Calculated properties

luzonite-type Ga0.75Al0.25As, silver substitutional on aluminum (AgAl), ordered alloy
functional: r²SCAN with HSE06 band edges
maximum stable charge state: 0.00 e
q_min (lowest stable charge state): -2 e

BaTiO3 [P4mm], tetragonal perovskite cell, [101] tension, otherwise stress-free
functional: GGA-PBEsol
remark: not checked against measurements; in r2SCAN the structure is unstable, or nearly so, even before it's strained; the functionals may not fail in the same way; earlier instabilities weren't tested; the crystal gives way abruptly
engineering strain corresponding to the ideal tensile strength: 11.9 %

V_O+NH near the interface of amorphous HfO2 on amorphous SiO2, 0.3 angstroms inside the HfO2 (amorphous) from interface 1
functional: TASK
remark: one site in one model; a metastable level in HSE06; includes a wider rearrangement of the stack; the same calculation in HSE06 missed its lab check
trap energy ET − EV for the -1/-2 transition, with respect to the a-HfO2 valence band: 3.68 eV

bare amorphous Al2O3 substrate, C atom (bonded to 3 H and C) of intact adsorbed EtOH, adsorption density 0.90 nm⁻²
functional: HSE06 ΔSCF on r²SCAN+rVV10 geometries
remark: one small patch, and a learned potential made the glass; at best metastable, as a reacted form is lower
C 1s BE (vs. E_vac of the adsorbate-free surface, one-point calibration to experiment): 291.26 eV

HI* → H* + I* on N(CH3)2-precovered Mo(110) (4.5 N(CH3)2/nm²), slab cell with a surface area of 1.12 nm²
functional: optB88-vdW//rev-vdW-DF2
remark: the same calculation in rev-vdW-DF2 missed its lab check on clean surfaces' barriers; the layer rearranges into a higher form than its reference, and a lower one may exist; the clean surface was searched harder than the layer; the saddle is mainly another motion than the bond's breaking; the clean surface's value is doubtful
transition-state destabilisation relative to the clean surface, both energies referenced to the gas (positive = less stable): 0.64 eV

amorphous oxide of Ga and Zn in the atomic ratio 1:1, O atom (bonded to 2 Ga and 1 Zn at 1.82 to 1.94 Å), quenched structure 8, no defects
functional: r²SCAN
remark: such values missed their lab check; a learned potential made the glass
oxygen-17 quadrupolar coupling C_Q: 5.54 MHz
quadrupolar asymmetry parameter ηQ: 0.83

gaseous BMe2(CH2SiMe3), name: dimethyl(trimethylsilylmethyl)borane
functional: G0W0@ωB97X-D3(BJ)//ωB97X-D3(BJ)
remark: not checked against measurements
negative of the energy of occupied level 12 relative to vacuum, counted from the highest, degenerate levels grouped: 21.6 eV
negative of the energy of occupied level 13 relative to vacuum, counted from the highest, degenerate levels grouped: 22.0 eV
negative of the energy of occupied level 14 relative to vacuum, counted from the highest, degenerate levels grouped: 22.8 eV
negative of the energy of occupied level 15 relative to vacuum, counted from the highest, degenerate levels grouped: 23.2 eV

tetragonal rutile SnO2, chromium substitutional on tin (CrSn), total magnetic moment 2 μB for q = +2 and 1 μB for q = +1
functional: HISS
remark: the spin is unsure; such values missed their lab check
spectral width of the emission at T = 0 K (e⁻ capture, initial q = +2): 0.53 eV

V2N [P-31m], boron interstitial (B_i), energetically most favorable site, B supplied by B2H6 precursor, H2 given off
functional: PBEsol on rescaled r²SCAN geometries
remark: not checked against measurements; the lowest interstitial has a host atom off its site, which may take a high barrier to reach; in the undisturbed crystal it would dissolve less, bind to vacancies more strongly and perhaps move faster
solution energy without ZPE correction: 0.71 eV
solution energy including r2SCAN zero-point energy: 0.41 eV

Ti3AlC(001)/monoclinic HfO2(001)/Ti3AlC(001), C atom (bonded to 6 Ti at 2.03 to 2.16 Å; 4.1 Å from the defect's centre; 2.0 Å into the electrode from the electrode's outer plane) at N on C's site (2.1 Å into the electrode from the electrode's outer plane) in a stack
functional: PBEsol ΔSCF on r²SCAN geometries
remark: atoms' shifts narrowly missed their lab check; one small model of the interface; the stack's own moments are left out
C 1s BE (vs. EF, calibrated to one measured line): 282.39 eV
C 1s core-level shift relative to the mean binding energy inside the defect-free electrode: 0.05 eV
C 1s core-level shift in the initial-state approximation, relative to the average for atoms inside the electrode in the absence of the defect: 0.06 eV
screening contribution to the C 1s binding-energy shift, referenced to the average inside the electrode of the defect-free stack: -0.01 eV

bixbyite dysprosium oxide, Ru-on-Dy substitution, Wyckoff 8a site with 6 O neighbours, mean distance 2.28 Å, chemical potentials set to the elemental phases
functional: r²SCAN with HSE06 band edges
remark: the guest's 4f shell is frozen; not checked against measurements
formation energy with the Fermi level at midgap: 7.91 eV
ground-state defect charge for EF − EV = Eg/2: 1 e

reaction of HF with GeH2(SiH3)–SiH3 (model compound for SiGe) that cleaves the Ge–Si linkage in aqueous solution, 4 extra explicit H2O, [etchant] = 1 M, direct route, no adduct
functional: PBE0-D3(BJ)/SMD//B3LYP-D4
remark: this method missed its lab check; the change with temperature is unreliable; ωB97M-V's barriers for Ge and SiGe are far above those from measured etch rates
log10 of the Eyring rate constant per bond (s⁻¹) at 80 °C and 1 M etchant: -14.0